| compound | method | segregation energy relative to the bulk [eV] | change in n-type Schottky barrier height [eV] |
|---|---|---|---|
| P_Si at the a-Ti0.50(Si,Ge)0.50/Si0.5Ge0.5 interface (sample 23, plane 3, site 1, coordinated by 4 Si) | r2SCAN (our DFT code, on VASP's structure) | -0.64 | -0.640 |
| B-doped a-Ti0.50Si0.50/Si contact (sample 5, dopant on Si site 2 in plane 5, with 4 Si neighbors) | r2SCAN (VASP, unrelaxed, cells: 4) | -0.7 | 0.895 |